## Sc2In2AlN5 (R3m)
PBEsol results
low-frequency dielectric constant: 37.5

## LaAl6 (P4/nbm), substitutional Zr on the La site, site fraction 1/4
PBE results
average DOS within approximately ±0.4 eV of the Fermi level: 0.311 states/eV per atom

## SnSi2Ge3(100) surface (I-4m2), H-terminated 4.1 Å slab
HSEsol results
calculated band gap E_g: 2.10 eV

## alpha-MgH2(001) surface (P42/mnm), 18.0 Å thick layer
HSE06 results
calculated band gap E_g: 4.49 eV

## Al2GaP2As(010) surface (Imm2), 11.7 Å thick layer
PBEsol+D3(BJ) results
remark: doubtful: it includes the strain energy of another functional's geometry
surface energy per unit area: 1.29 J/m^2

## K3PtO2 (P42/mnm)
PBE results
remark: doubtful
average DOS within approximately ±0.4 eV of the Fermi level: 0.744 states/eV per atom

## Cs3P2Cl9 (P-3m1), neutral P vacancy, 28-atom cell
PBEsol results
remark: doubtful
total magnetic moment per cell: 0.992 μB

## Ga3PAs2(10-10) surface (P63mc), 3.4 Å thick layer
PBEsol results
ionisation energy: 5.31 eV